DFT results

- bare Pt(111) slab, surface Pt atom (bonded to 9 Pt, and to Ru of the adsorbate; 0.1 Å above the adsorbate-free surface's top heavy atom; one of 2 alike) beside the adsorbed product of the step RuCp2 → Ru(C5H5)* + C5H5*, 0.94 nm⁻² coverage: r2SCAN ΔSCF on r2SCAN+rVV10 geometries (remark: its lab check passed, but had no case like this; the program warned about the relaxation's electronic state; the product may have lower forms) Pt 4f7/2 binding energy (referenced to the Fermi level, calibrated to one measured line) 70.73 eV, XPS chemical shift of Pt 4f7/2 from the substrate component -0.33 eV, Pt 4f7/2 initial-state shift vs. the substrate line -0.49 eV, final-state term of ΔE_B(Pt 4f7/2) relative to the substrate peak 0.16 eV